{"compound": "AcOF", "space_group": "F-43m", "method": "r2SCAN+rVV10", "maximum longitudinal piezoelectric stress coefficient [C/m2]": 0.81, "highest longitudinal piezoelectric charge constant [pC/N]": 8.4, "g33,max [mV m/N]": 68.6, "largest shear component of the piezoelectric tensor dij [pC/N]": 14.6, "hydrostatic piezoelectric charge coefficient [pC/N]": 0.0, "highest piezoelectric coupling k² for thickness-longitudinal vibration [%]": 3.1}